First-principles data

1. Ca2Pt3AlGe4 [P-4m2], neutral Pt vacancy (5-fold site), 30-atom cell, from the pure elements: r2SCAN+SOC (remark: doubtful: it includes the strain energy of another functional's geometry) defect formation enthalpy ΔH_f 1.87 eV
2. Cu₄Sn [P4/nbm, no. 125]: WC (remark: doubtful: it includes the strain energy of another functional's geometry) ΔE_f 0.11 eV atom⁻¹
3. CuCdAlS₃ [Cm, no. 8]: BEEF-vdW electron effective mass 0.19 m0
4. ordered RhMo₀.₅W₀.₅O₅ [Pmm2, no. 25]: PBEsol (remark: doubtful) net magnetization 0.05 Bohr magnetons per atom
5. TaWS₃Se [Pm, no. 6], substitutional Cl on the S site (Cl(S)) (site 6 of 6), 1 out of 12: rVV10 density of states within about 0.4 eV of the Fermi energy 0.410 states/eV per atom
6. LaFe₂Si [R3̄m, no. 166], (112̄0) face, 8.1 Å thick film: PBEsol+DMFT maximum long-time d-shell magnetic moment in the paramagnetic phase 1.812 μ_B, largest equal-time local magnetic moment of any d shell 2.333 μ_B, quasi-particle mass in units of the bare band mass 3.468
7. Ca₄Pd₂N [I4/mmm, no. 139]: HSE12s density of states within about 0.4 eV of the Fermi energy 0.381 states/eV per atom
8. Sc₅IrZn₄ [P4/mmm, no. 123], substitutional Lu on the Sc site (Lu(Sc)) (site 1 of 3), 1 out of 20: r2SCAN a-axis lattice constant 3.304 angstrom, cell length c 16.64 angstrom, average distance from the dopant site to its 8 nearest neighbors 2.948 angstrom, relative change in volume per atom 0.591 %
9. Mo3ReS5Se3 [Cm]: r2SCAN+rVV10 a-axis lattice constant 26.00 angstrom, lattice parameter b 3.202 angstrom, cell length c 5.576 angstrom
10. InPd₂SnBi [C2/m, no. 12]: r2SCAN ΔE_f -0.35 eV atom⁻¹
11. Ti₂CoNiGe₂ [Pmc2₁, no. 26]: r2SCAN+rVV10 ΔE_f -0.65 eV atom⁻¹
12. Ti₂Nb₂CN₃ [P4/mmm, no. 123], (110) face, 8.6 Å thick film: SOGGA (remark: doubtful: it includes the strain energy of another functional's geometry) surface energy γ 1.67 J/m²
13. Ta4Ag7PdCu4 [I4mm]: PBEsol density of states within about 0.4 eV of the Fermi energy 0.508 states/eV per atom
14. LaYRu₂Si₂ [P4mm, no. 99], substitutional Gd on the Y site (Gd(Y)), 1 out of 4: PBEsol energy of substitution 0.05 eV
15. platinum [I4/mmm, no. 139], Rh at a substitutional site (Rh(Pt)), 1 out of 32: r2SCAN+SOC (remark: doubtful: it includes the strain energy of another functional's geometry) energy of substitution 0.08 eV
16. pentatitanium trisilicide [I4/mcm, no. 140], neutral C interstitial (Cᵢ), 32-atom host supercell: LDA density of states within about 0.4 eV of the Fermi energy 0.970 states/eV per atom
17. In₂Pd₄SnSbBi₂ [Cm, no. 8]: HSE06 ΔE_f -0.47 eV atom⁻¹
18. MnFeCoNi [I4̄m2, no. 119], (100) face, 6.9 Å thick film: r2SCAN density of states within about 0.2 eV of the Fermi energy 0.876 states/eV per atom, spin polarization near the Fermi level -65.30 %, maximum atom-resolved spin moment 3.929 μ_B
19. AgCuIn₂Bi₂ [F222, no. 22], neutral Ag monovacancy (V(Ag)), 36-atom host supercell: HSE06 density of states within about 0.4 eV of the Fermi energy 0.353 states/eV per atom
20. ordered K₀.₅Na₀.₅MgBi [P4mm, no. 99], neutral Mg on the Na site (Mg(Na)), 24-atom host supercell: PBEsol (remark: doubtful) net spin magnetization integrated over the cell 0.089 μ_B, maximum atom-resolved spin moment 0.027 μ_B
21. CsNaMgO₂ [C2/c, no. 15], (001) face, 9.7 Å thick film: SCAN+rVV10 (remark: doubtful: it includes the strain energy of another functional's geometry) surface energy γ 0.85 J/m²
22. Fe₄Ni₅ [Immm, no. 71]: MACE-MPA-0 (machine-learned potential) (remark: without LO-TO splitting) highest optical phonon frequency at Γ 263 cm⁻¹
23. Au₃Cu₂ [C2/m, no. 12]: PBEsol density of states within about 0.2 eV of the Fermi energy 0.287 states/eV per atom
24. Ir6InAl [P4/mmm], neutral Ir-on-Al antisite, 32-atom cell, from the pure elements: r2SCAN defect formation enthalpy ΔH_f 0.75 eV
25. BeGaAlTe4 [I-4], neutral Al-on-Ga antisite, 35-atom cell: r2SCAN0 calculated widest gap in the density of states around E_F 2.740 eV, calculated energy gap between occupied and unoccupied states 2.740 eV
26. Cr2Ta2C3 [P-1], W substituting for Ta, 1 in 10: r2SCAN a-axis lattice constant 3.015 angstrom, lattice parameter b 5.132 angstrom, cell length c 5.374 angstrom, average distance from the dopant site to its 5 nearest neighbors 2.169 angstrom, relative change in volume per atom -0.466 %
27. ordered Rb₂Se₀.₅Te₀.₅ [R3̄m, no. 166]: N12-SX calculated band-gap energy 2.53 eV
28. SrCdAsI [R-3m], sheet, 2 layers: r2SCAN+D3(BJ) electron effective mass 0.11 m0
29. MgCd₂Se₃ [P3̄m1, no. 164], (101̄0) face, 10.3 Å thick film: HSE06 average nearest-neighbor distance 2.610 angstrom, z_max − z_min of the slab's atomic positions 8.974 angstrom, closest atom–atom distance 2.537 angstrom
30. ordered Hf₀.₅Zr₀.₅N [Pmmn, no. 59]: PET-OMat-S (machine-learned potential) volume 11.9 Å³/atom
31. CsGdMnSe3 [Cmcm], neutral Cs vacancy, 36-atom cell, from the pure elements: r2SCAN (remark: not the ground state; doubtful: it includes the strain energy of another functional's geometry) defect formation enthalpy ΔH_f 3.43 eV
32. Ba₃Sr₄ [I4/mmm, no. 139]: PBEsol elastic tensor component C33 13.18 GPa, elastic tensor component C44 12.72 GPa, Poisson's ratio (Voigt–Reuss–Hill average) 0.266